Calculated properties

Q: What does r²SCAN-D4//PBE0-D3(BJ) give for the gas-phase reaction Co(iPr-amd)2 → Co(iPr-amd)(CH3) + CH3CH(CH3)NCNCH(CH3)CH3 (iPr-amd: N,N'-diisopropylacetamidinate) (remark: the same calculation in ωB97M-V missed its lab check on main-group barriers; the saddle lies below the separated products; a bond opens before this saddle, over an unknown barrier)?
A: The Eyring activation enthalpy at 298 K (single step) is 210.2 kJ/mol.

Task: estimate the CCSD(T)//PBE0-D3(BJ) result for the gas-phase reaction ZnCp2 + H2O → ZnCp(OH) + CpH (remark: not checked against measurements; the barrier from the reactants' complex may be much higher).
Answer: single-step enthalpy barrier at 298 K from separated reactants 35.8 kJ/mol

Task: estimate the ωB97M-V//PBE0-D3(BJ) result for the gas-phase reaction FeCp2 + NH3 → FeCp(NH2) + CpH (remark: not checked against measurements; unsure, as CCSD(T) disagrees; spin-contaminated; the products need a change of spin; the barrier from the reactants' complex may be much higher).
Answer: single-step enthalpy barrier at 298 K from separated reactants 232.9 kJ/mol, Δ‡G (one step, 298 K, 1 bar, from separated reactants) 267 kJ/mol, Δ‡G (one step, 500 K, 1 bar, from separated reactants) 291 kJ/mol and Δ‡G (one step, 700 K, 1 bar, from separated reactants) 315 kJ/mol

Q: What does r²SCAN-D4//PBE0-D3(BJ) give for the gas-phase reaction SiHMe(OEt)2 + HF → SiHF(OEt)2 + CH4 (remark: not checked against measurements; the barrier from the reactants' complex may be much higher)?
A: The single-step enthalpy barrier at 298 K from separated reactants is 108.1 kJ/mol.

Task: estimate the ωB97M-V//PBE0-D3(BJ) result for the gas-phase reaction B(OiPr)3 + HF → BF(OiPr)2 + iPrOH (remark: not checked against measurements; the barrier from the reactants' complex may be much higher).
Answer: single-step enthalpy barrier at 298 K from separated reactants 62.2 kJ/mol, Δ‡G (one step, 298 K, 1 bar, from separated reactants) 105 kJ/mol, Δ‡G (one step, 500 K, 1 bar, from separated reactants) 134 kJ/mol and Δ‡G (one step, 700 K, 1 bar, from separated reactants) 164 kJ/mol

Task: estimate the CCSD(T)//PBE0-D3(BJ) result for the gas-phase reaction Zn(C2H5)Cl → ZnHCl + C2H4 (remark: the same calculation in ωB97M-V missed its lab check on main-group barriers).
Answer: Eyring activation enthalpy at 298 K (single step) 216.0 kJ/mol

Task: estimate the ωB97M-V//ωB97X-D3(BJ) result for the gas-phase protolysis CoCp(CO)2 + HCOOH → Co(HCOO)(CO)2 + CpH (remark: this method missed its lab check on activation energies).
Answer: 298 K activation enthalpy for the triplet channel measured from the separated-reactant asymptote 52.0 kJ/mol

Task: estimate the r²SCAN-D4//PBE0-D3(BJ) result for the gas-phase reaction SbMe3 + NH3 → SbMe2(NH2) + CH4 (remark: not checked against measurements; the barrier from the reactants' complex may be much higher).
Answer: single-step enthalpy barrier at 298 K from separated reactants 175.4 kJ/mol

Q: What does ωB97M-V//PBE0-D3(BJ) give for the gas-phase reaction GaMe3 + H2O → GaMe2(OH) + CH4 (remark: not checked against measurements; the barrier from the reactants' complex may be much higher)?
A: The single-step enthalpy barrier at 298 K from separated reactants is 46.9 kJ/mol, the Δ‡G (one step, 298 K, 1 bar, from separated reactants) is 91 kJ/mol, the Δ‡G (one step, 500 K, 1 bar, from separated reactants) is 120 kJ/mol and the Δ‡G (one step, 700 K, 1 bar, from separated reactants) is 148 kJ/mol.

Q: What does PBE0-D3(BJ) give for the gas-phase reaction GeEt4 + H2O → GeEt3(OH) + C2H6 (remark: not checked against measurements; the barrier from the reactants' complex may be much higher)?
A: The single-step enthalpy barrier at 298 K from separated reactants is 199.7 kJ/mol and the S(TS) − ΣS(separated reactants) at 298 K and 1 bar, one step is -150 J/(mol K).

Q: What does ωB97M(2)//PBE0-D3(BJ) give for the gas-phase reaction Al(N(CH3)2)2(hfac) → Al(CH3NCH2)(hfac) + HN(CH3)2 (hfac: hexafluoroacetylacetonate) (remark: the same calculation in ωB97M-V missed its lab check on main-group barriers; the saddle lies below the separated products)?
A: The Eyring activation enthalpy at 298 K (single step) is 233.9 kJ/mol.

Task: estimate the ωB97M-V//PBE0-D3(BJ) result for the gas-phase reaction NbCl5 + HF → NbFCl4 + HCl (remark: not checked against measurements; the barrier from the reactants' complex may be much higher).
Answer: single-step enthalpy barrier at 298 K from separated reactants 0.5 kJ/mol, Δ‡G (one step, 298 K, 1 bar, from separated reactants) 41 kJ/mol, Δ‡G (one step, 500 K, 1 bar, from separated reactants) 69 kJ/mol and Δ‡G (one step, 700 K, 1 bar, from separated reactants) 97 kJ/mol

Q: What does r²SCAN-D4//PBE0-D3(BJ) give for the gas-phase reaction Mo(NEtMe)5 → Mo(NHMe)(NEtMe)4 + C2H4 (remark: not checked against measurements)?
A: The one-step enthalpy of the transition state relative to the reactants at 298 K is 243.7 kJ/mol.

Q: What does PBE0-D3(BJ)//ωB97X-D3(BJ) give for oxygen atom transfer between MoO₂F₂ and CO to give MoOF₂ and CO₂ in the gas phase (remark: the same calculation in ωB97M-V missed its lab check on activation energies)?
A: The activation enthalpy ΔH‡ at 298 K for the singlet pathway from isolated reactants is 91.3 kJ/mol.

Task: estimate the ωB97M-V//PBE0-D3(BJ) result for the gas-phase reaction MoI3 + NH3 → MoI2(NH2) + HI (remark: not checked against measurements; the barrier from the reactants' complex may be much higher).
Answer: single-step enthalpy barrier at 298 K from separated reactants 64.3 kJ/mol, Δ‡G (one step, 298 K, 1 bar, from separated reactants) 103 kJ/mol, Δ‡G (one step, 500 K, 1 bar, from separated reactants) 131 kJ/mol and Δ‡G (one step, 700 K, 1 bar, from separated reactants) 158 kJ/mol

Q: What does ωB97M-V//PBE0-D3(BJ) give for the gas-phase reaction Ga(OtBu)3 + NH3 → Ga(NH2)(OtBu)2 + tBuOH (remark: not checked against measurements; the saddle lies below the separated products; the reactants first form a complex; the barrier from the reactants' complex may be much higher)?
A: The single-step enthalpy barrier at 298 K from separated reactants is -23.2 kJ/mol, the Δ‡G (one step, 298 K, 1 bar, from separated reactants) is 22 kJ/mol, the Δ‡G (one step, 500 K, 1 bar, from separated reactants) is 53 kJ/mol and the Δ‡G (one step, 700 K, 1 bar, from separated reactants) is 83 kJ/mol.